Computed values

LaCuO3(001) surface (#14), 12.5 Å film by SevenNet-0 (machine-learned potential) => surface energy 0.69 J/m2
GaAl2PSb2 (#156), In dopant on an Al site (next to 4 Sb), 1 in 18 by SevenNet-0+D3(BJ) (machine-learned potential) => substitution energy 0.30 eV
Pt3Cu2Al10 (#12), neutral Al on the Pt site (site 1 of 2), 45-atom cell by HSE06 hybrid DFT => density of states within about 0.4 eV of the Fermi level 0.290 states/eV per atom
MgTaGe, (001) film, about 14 Å thick (on the ordered crystal's own axes) by r2SCAN meta-GGA => work function 3.95 eV
Cu4Si2Te3Se3 (P1) by DFT (PBEsol) => volume 22.8 Å³/atom
InGa2AlAs4 (#82), neutral Al on the In site, 32-atom cell, from the pure elements by optB88-vdW (remark: doubtful: it includes the strain energy of another functional's geometry) => defect formation energy -0.84 eV
Sr4Au2N(100) surface (#139), 7.6 Å film by r2SCAN meta-GGA => work function 2.52 eV
Cd2Hg2Zn3Te7 (#8), neutral Te monovacancy (site 5 of 7), 42-atom cell by HSE06 hybrid DFT => calculated widest gap near the Fermi level 1.073 eV, calculated gap between filled and empty levels 1.073 eV